{"formula": "CoVO4", "sg": "Cmcm, #63", "case": "(011) surface plane, on: anion", "xc": "r2SCAN+U", "energy of adsorption E_ad of H bound to an anion [eV]": -1.74}
{"formula": "low-temperature tetragonal La2NiO4", "case": "(100) surface plane, on: anion", "xc": "r2SCAN+U", "energy of adsorption E_ad of H bound to an anion [eV]": -0.05}
{"formula": "Y8W11O46", "sg": "P2", "case": "(001) surface, on: anion", "xc": "r2SCAN+U", "energy of adsorption E_ad of H bound to an anion [eV]": -3.27}
{"formula": "BaCuSi2O6", "sg": "I4/mmm", "case": "(001) surface, on: anion", "xc": "r2SCAN", "energy of adsorption E_ad of H bound to an anion [eV]": -0.04}
{"formula": "Ga4Nb3O14", "sg": "P-1, #2", "case": "(010) surface plane, on: anion", "xc": "r2SCAN", "energy of adsorption E_ad of H bound to an anion [eV]": -3.09}
{"formula": "CaRu2O6", "sg": "P-31m", "case": "(10-11) surface", "xc": "r2SCAN", "energy of adsorption E_ad of H bound to an anion [eV]": -1.01}
{"formula": "CaSn2O4", "sg": "Imma, #74", "case": "(011) surface plane", "xc": "r2SCAN", "energy of adsorption E_ad of H bound to an anion [eV]": 0.43}
{"formula": "MgFe5O9", "sg": "P-1, #2", "case": "(1-21) surface plane, on: anion", "xc": "r2SCAN+U", "energy of adsorption E_ad of H bound to an anion [eV]": -2.00}
{"formula": "Ho2Te4O11", "sg": "C2/c, #15", "case": "(001) surface plane", "xc": "r2SCAN", "energy of adsorption E_ad of H bound to an anion [eV]": -0.22}
{"formula": "beta′-MoO3", "case": "(001) surface plane, on: anion", "xc": "r2SCAN", "energy of adsorption E_ad of H bound to an anion [eV]": -0.70}
{"formula": "RbCuMo2O8", "sg": "P-3, #147", "case": "(01-12) surface plane, on: anion", "xc": "r2SCAN", "energy of adsorption E_ad of H bound to an anion [eV]": -1.84}
{"formula": "LaBiHfO6", "sg": "P312", "case": "(2-1-12) surface, on: anion", "xc": "r2SCAN", "energy of adsorption E_ad of H bound to an anion [eV]": -1.77}
{"formula": "SrV4O10", "sg": "P-1, #2", "case": "(001) surface plane", "xc": "r2SCAN+U", "energy of adsorption E_ad of H bound to an anion [eV]": -0.65}